First-principles data

With the study of adsorption in HSE06+D4 (starting from r2SCAN's structures), we obtain for a TiGaSi(010) slab (space group Cmcm, orthorhombic) a ΔE_ads of Cl (HSE06-D4) of -2.02 eV, an OH adsorption energy (HSE06+D4) of -1.41 eV and a HSE06-D4 adsorption energy of Cl relative to that of OH of -0.606 eV.

Calculations on a Ni4GeB(210) slab (space group P21/m, monoclinic) with the study of adsorption in HSE06+D4 (starting from r2SCAN's structures) yield a ΔE_ads of Cl (HSE06-D4) of -1.626 eV.